DFT results

r2SCAN gives rhombohedral potassium metaniobate (remark: doubtful) an average distance from each atom to its closest neighbor of 2.067 Å and an average of the 3 shortest interatomic distances from the Nb site of 1.893 Å.
When HfSi (FeB type, Pnma) is measured, the density is 10.27 g/cm³. r2SCAN predicts that hafnium monosilicide (No. 225) has a calculated density of 8.987 g cm⁻³, an average distance from each atom to its closest neighbor of 2.672 Å, a lattice parameter along the a axis of 5.345 Å and an average of the 6 shortest interatomic distances from the Si site of 2.672 Å.
r2SCAN gives Ru2Pt3 (R-3m) (+1.6% biaxial strain in the (0001) plane) a strain perpendicular to the (0001) plane of -1.212 %.
LDA gives Br2 Cl1 Y1 (No. 12) ((001) biaxial strain, ε = +0.75%) a lowest zone-centre optic mode frequency (negative when imaginary) of 37.93 cm-1.
HSE06 predicts that Nb2H (C222) (remark: without LO-TO splitting) has a highest phonon wavenumber at q = 0 (without LO–TO splitting) of 1439 cm-1.
GFN1-xTB (tight binding) predicts that InGa2Al2P5 (I-4m2) (remark: without LO-TO splitting) has a highest phonon wavenumber at q = 0 (without LO–TO splitting) of 397 cm-1.
r²SCAN+D4 predicts that Rb3KCu4O4 (Imm2) has a V/N of 23 Å3/atom.
PBEsol predicts that CdZnS2 (P3m1) has a V/N of 22 Å3/atom.
r2SCAN predicts that Mn1 Mo1 Ta8 (No. 2) (at 10 GPa) has a lowest zone-centre optic mode frequency (negative when imaginary) of 115.0 cm-1.
r2SCAN gives Al1 Ga1 N3 Sc1 (No. 164) a directionally averaged hole effective mass (harmonic mean) of 0.633 m_e.
DSH predicts that K2NaLiSe2 (P-4m2) has a calculated bandgap energy of 4.4 eV.
SevenNet-l3i5+D3(BJ) (machine-learned potential) gives Bi1 Cs1 Li4 Rb1 Sb1 (No. 25) (remark: doubtful: it relaxed to a cell whose proportions differ from the given one's by over 8%) a VRH shear modulus G of 8.77 GPa, a VRH Young's modulus of 22.62 GPa, a largest normal-mode wavenumber at the simulation cell's Brillouin-zone center of 341.6 cm-1, a Poisson's ratio (Hill) of 0.290, a polycrystalline longitudinal sound velocity of 2.724 km s⁻¹ and a polycrystalline shear wave velocity of 1.481 km s⁻¹.
LDA gives Ag1 Ca2 Sb1 (No. 225) a V/N of 24 Å3/atom.
r²SCAN+D3(BJ) predicts that Ba1 Ca1 O6 Ra1 Se1 (No. 216) has a V/N of 14 Å3/atom.
LDA predicts that TaNi2Cu (I4/mmm) (on the lattice of HfNi2Cu) has a magnetization M of 0.0 μ_B/atom.
r2SCAN predicts that Mg1 P2 Sn2 (No. 36) has a directionally averaged hole effective mass (harmonic mean) of 0.303 m_e, a VRH shear modulus G of 20.08 GPa, a VRH Young's modulus of 49.45 GPa, a Poisson's ratio (Hill) of 0.231 and a polycrystalline longitudinal sound velocity of 3.662 km s⁻¹.